Simulation summary

| Crystal | Symmetry | Case | Theory | Remark | Result | experiment |
|---|---|---|---|---|---|---|
| Sb2Te3 | - | sheet | PBEsol | - | E_vac − E_VBM 5.0 eV | - |
| rutile titania | P42/mnm | -1.5% (100) biaxial strain | LDA | - | lowest q = 0 optical phonon frequency ν_opt (minus sign if imaginary) 119.3 cm-1 | - |
| monoclinic ordered Sn0.5Si0.5O2 | P2 | - | PBEsol | - | electron effective mass m* 0.48 m₀ | - |
| tetragonal perovskite PTO | - | under biaxial strain of +1.5% in the (100) plane, other dimensions fixed | WC | without LO-TO splitting | highest phonon wavenumber at q = 0 (without LO–TO splitting) 617 cm-1 | unstrained PbTiO3 (tetragonal, P4mm): highest zone-centre phonon 794 cm⁻¹ (single crystal, A1(LO3) mode, Raman) |
| monoclinic ordered SrGa1.5Al2.5 | P2 | - | PET-MAD-S 1.6 (machine-learned potential) | - | mean atomic volume 22 Å³ per atom | - |
| orthorhombic BaPbTi2O6 | Amm2 | under uniaxial strain of +0.8% in the [001] direction | PBEsol | - | energy relative to the unstrained structure 0.257 meV atom⁻¹; uniaxial normal stress (compression negative) 1.123 GPa | - |
| cubic BaSrMgReO6 | F-43m | - | PBE | - | unit-cell edge length a 8.080 angstrom; mass density 6.692 g/cc; average nearest-neighbor distance 2.143 angstrom; shortest Mg–neighbor distance in the first coordination shell 2.095 angstrom; longest Mg bond length in the first coordination shell 2.095 angstrom | - |
| monoclinic Pt3PdGeSi3 | Pm | - | r2SCAN | - | shortest Pt–neighbor distance in the first coordination shell 2.409 angstrom; longest Pt bond length in the first coordination shell 3.018 angstrom | - |
| rhombohedral Na2BiSbO6 | R3 | +0.5% (0001) biaxial strain | r2SCAN | - | strain along the (0001) plane normal -0.353 % | - |
| hexagonal Ni2NBr | P-6m2 | - | SevenNet-0 (machine-learned potential) | - | lowest q = 0 optical phonon frequency ν_opt (minus sign if imaginary) -76.47 cm-1 | - |
| rhombohedral Pt3Se4S2 | R3 | - | PBE+D3(BJ) | - | computed electronic band gap 0.0 eV | - |
| Mg4TiN4 | P-43m | on the lattice of Mg4ZrN4 | PBEsol | - | computed electronic band gap 2.2 eV | - |
| rhombohedral Al2NP | R3m | - | PBEsol | - | heat of formation -0.7 eV per atom | - |
| tetragonal RhCo3Ni4Al8 | P4/mmm | under uniaxial strain of +2.4% in the [001] direction | PET-OMAD-S (machine-learned potential) | - | mean atomic volume 12 Å³ per atom | - |
| Hf2Ta3Nb2C7 | I4mm | -1% biaxial strain in the (001) plane | PBEsol | - | strain along the (001) plane normal 0.326 % | - |
| tetragonal Ba2AlNbSe6 | P4/mmm | - | PBE | - | mass density 5.377 g/cc; average nearest-neighbor distance 2.741 angstrom; unit-cell edge length a 5.117 angstrom; c-axis length 10.24 angstrom; ⟨d⟩ from the Nb site to its 6 NNs 2.557 angstrom | - |